First-principles data

Compound	Symmetry	System	Method	Remark	ΔE_f(q = 0) with the Fermi energy at the VBM [eV]
Cu2CdSnTeSe3	Cm	selenium vacancy (V_Se), Wyck. 2a, frac. coords. 0.88 0 0.77, most defect-favoring growth limit	r2SCAN+rVV10 with HSE06 band edges	further charges may be stable	1.20